Computed values

TaFeOsGa in F-43m / r²SCAN / mean electron mass 1.60 m_e
La2ScCrS6 in P21/c / r²SCAN / mean electron mass 0.99 m_e
triclinic C12H10CdN6O3 in #2 / r²SCAN+rVV10 / mean electron mass 7.20 m_e
monoclinic Rb2Th(AsO4)2 in #14 / r²SCAN / mean electron mass 0.56 m_e
monoclinic AgGa2O2(AsO4) in #15 / r²SCAN / mean electron mass 0.35 m_e
monoclinic LaAtCl2 in #11 / r²SCAN+rVV10 / mean electron mass 34.00 m_e
monoclinic Bi2CrSe4Cl in #12 / r²SCAN+rVV10 / mean electron mass 1.20 m_e
tetragonal BaCdSbCl in #129 / r²SCAN+rVV10 / mean electron mass 0.19 m_e
rhombohedral Ba2Be2UO6 in #166 / r²SCAN+U / mean electron mass 3.30 m_e
orthorhombic IrF4 in #43 / HSE / mean electron mass 3.90 m_e
trigonal Ca2NiMnO6 in #149 / r²SCAN+U / mean electron mass 3.60 m_e
monoclinic C12H15BrN2O2 in #11 / r²SCAN+rVV10 / mean electron mass 11.00 m_e